Calculated properties

Crystal	Case	Method	Remark	Result
amorphous In-Ga-Zn-O (In:Ga:Zn = 3:1:2)	O atom (bonded to 3 In at 2.04 to 2.16 Å), defect-free, quenched sample 4	LAK on r²SCAN geometries	such values missed their lab check; a learned potential made the glass	C_Q (e²qQ/h) of ¹⁷O 4.57 MHz
bare TiN(100)	F atom (bonded to W, and to Ti of the surface; one of 4 alike) of intact adsorbed WF6, coverage 0.86 per nm²	PBEsol ΔSCF on r²SCAN+rVV10 geometries	its lab check passed, but had no case like this	F 1s core-level binding energy relative to E$_F$ (calibrated against one experimental peak) 684.83 eV